{"formula": "Ga3V5", "sg": "I-4m2, No. 119", "case": "neutral v_Ga (next to 2 Ga and 10 V), 32-atom host supercell", "xc": "HSE06", "density of states within about 0.4 eV of the Fermi level [states/eV per atom]": 0.482}
{"formula": "Pb3S4Se2Sn3", "sg": "P3m1, No. 156", "case": "neutral Pb_Se (next to 6 Sn), 36-atom cell, chemical potentials of the pure elements", "xc": "N12", "formation energy [eV]": 2.43}
{"formula": "GeSiZr", "sg": "Pm, No. 6", "xc": "SevenNet-l3i5 (machine-learned potential)", "elastic Debye temperature [K]": 399.3}
{"formula": "Al3AsPSb", "sg": "P1, No. 1", "case": "neutral V_P (site 1 of 2), 48-atom host supercell", "xc": "PBEsol", "remark": "doubtful", "net spin moment of the cell [μB]": 0.495, "largest spin moment on one atom [μB]": 0.059}
{"formula": "CoNb6Rh", "sg": "Pm-3, No. 200", "xc": "HSE06", "formation energy [eV/atom]": -0.14}
{"formula": "Ba2F6Mg", "sg": "I4/mmm, No. 139", "xc": "r2SCAN", "calculated band gap [eV]": 7.63}
{"formula": "P6Sc5Y", "sg": "C2/m, No. 12", "case": "(010) slab, 5.6-Å-thick slab", "xc": "PBEsol", "calculated band gap [eV]": 0.00}
{"formula": "Ca2La3Ir2", "sg": "C2/m", "case": "(110) surface, 11.2 Å film", "xc": "PBEsol", "density of states within about 0.2 eV of the Fermi level [states/eV per atom]": 0.833}